Calculated properties

Sc2Se3 (Fddd), (001) surface, 11.4 Å film by DFT (PBEsol) => VBM depth below vacuum 5.3 eV
monoclinic Sn4PtS8Se2 (No. 8), 2D form, 2 monolayers by OFR2 (remark: doubtful: the reference from which the result counts may be unsound) => VBM depth below vacuum 6.1 eV
monoclinic Ge5Si (No. 11), (010) slab, H-terminated 8.0 Å slab by r2SCAN meta-GGA => VBM depth below vacuum 4.6 eV
SnTiO3, 2D form by HSE06 hybrid DFT => VBM depth below vacuum 6.1 eV
SnBiSbTe4, 2D form by MS1 => VBM depth below vacuum 5.0 eV
monoclinic Mg2ZrO4 (No. 12), (010) slab, 8.3 Å slab by DFT (PBEsol) => VBM depth below vacuum 4.4 eV
orthorhombic PbO2 (No. 62), (100) slab, 4.1 Å slab by DFT (PBEsol) => VBM depth below vacuum 7.1 eV
orthorhombic Rb2Au2SeTe (No. 38), (010) slab, 10.5 Å slab by r2SCAN meta-GGA (remark: doubtful: the cells may differ in a second way, such as a distortion that only some of them made, so their differences needn't come from the stated change) => VBM depth below vacuum 4.3 eV